Ni2RhSc3 (101) (P4/mmm, tetragonal), 9.0-Å-thick slab; DFT (PBEsol); calculated band-gap energy: 0.00 eV
Cl4Cs2Yb (I4/mmm, tetragonal); hybrid DFT (HSE06) (remark: 4f levels left out); calculated band-gap energy: 6.40 eV
Ag2Al8Cu2NiPt3 (Fmm2, orthorhombic); DFT (PBEsol); volume per atom: 14.4 Å3/atom
NdP (Fm-3m), Ca substituting for Nd, 1 in 16; DFT (PBEsol) (remark: doubtful); substitution energy E_sub: 1.11 eV
LuNaO8Pd6 (Pm-3, cubic), neutral Pd self-interstitial, 32-atom supercell, elemental reference states; hybrid DFT (HSE06) (remark: doubtful: it includes the strain energy of another functional's geometry); defect formation energy: 4.15 eV
Ni5Cu (P4/mmm), (101) surface, 4.8 Å film; DFT (r2SCAN); specific surface energy: 2.35 J/m^2
CdIn2O4 (I41/amd, tetragonal); r2SCANh; calculated widest gap in the density of states around EF: 2.364 eV; calculated energy gap between occupied and unoccupied states: 2.364 eV
Pt3Au2Cu4 (C2/m), (100) surface, 8.0 Å film; rev-vdW-DF2 (remark: doubtful: it includes the strain energy of another functional's geometry); specific surface energy: 1.90 J/m^2
K3N (P63/mcm), S substituting for N, 1 in 6; DFT (r2SCAN); cell length a: 7.765 angstrom; c-axis lattice parameter: 7.544 angstrom; avg. dopant–NN distance (6 neighbors): 3.053 angstrom; relative variation of the volume per atom: 5.375 %
β-MoO4Zn, Mg incorporated on the Mo sublattice, 1 out of 4; r2SCAN+D3(BJ); substitution energy E_sub: 7.38 eV
I4LiSc (C2/m, monoclinic), nanosheet, 2-layer stack; TM; EA: 4.50 eV
Pt5PdCu6 (P2/m), (001) surface, 6.5 Å film; hybrid DFT (HSE06); calculated band-gap energy: 0.00 eV
Mo2NbW (100) (Immm, orthorhombic), 6.3-Å-thick slab; r2SCAN+SOC; density of states within about 0.2 eV of the Fermi energy: 0.930 states/eV per atom
PdFeTe2 (P-3m1), (11-20) surface, 8.0 Å film; r2SCAN+rVV10; net spin moment: 0.90 μB per atom
Pd4PtRh, (001)-oriented film, ca. 13 Å thick, in the ordered crystal's own setting, outermost Pd sites occupied by Ni; DFT (r2SCAN); density of states within about 0.2 eV of the Fermi energy: 1.049 states/eV per atom; spin polarisation near the Fermi level: -60.30 %; largest on-site spin moment: 1.447 μ_B
B4FeMn3 (Pm, monoclinic); DFT-LDA; density of states within about 0.4 eV of the Fermi energy: 0.685 states/eV per atom; spin polarisation near the Fermi level: -1.94 %; largest on-site spin moment: 1.847 μ_B
Ag3As2O8Sc (C2/m, monoclinic); DFT (PBEsol); G_VRH: 22.21 GPa; polycrystalline Young's modulus (Hill): 62.15 GPa; Poisson's ratio (Hill): 0.399; longitudinal acoustic velocity (polycrystalline average): 4.772 km/s; polycrystalline transverse sound velocity: 1.955 km/s; Debye temperature from elastic constants: 278.8 K
BaMoO6W (P312, trigonal); HSEsol; net spin moment: 0.22 μB per atom
NbP2 (C2/m), (010) surface, 8.1 Å film; DFT (r2SCAN); specific surface energy: 1.90 J/m^2
Al4CoCu (P3m1, trigonal); HISS; density of states within about 0.4 eV of the Fermi energy: 0.303 states/eV per atom; spin polarisation near the Fermi level: -8.48 %; largest on-site spin moment: 1.916 μ_B
Ba2Ir3AgSn4 (P-4m2), neutral Sn vacancy (site 3 of 3), 30-atom cell; DFT (r2SCAN); average outward relaxation of the first-neighbor shell around the defect: -0.224 angstrom; maximum atomic displacement in the host lattice: 1.007 angstrom
Sc2Mo2Cr7Co (P21), middle pair; HSEsol (remark: doubtful: it includes the strain energy of another functional's geometry); energy change ΔE on forming the pair from isolated defects: -0.243 eV
γ-TeO2 (P212121), (100) surface, 4.3 Å film; DFT (PBEsol); EA: 2.62 eV
ordered InSe0.5S0.5 (100) (P2/m, monoclinic), 13.9-Å-thick slab; HSE03+SOC; work function φ: 5.54 eV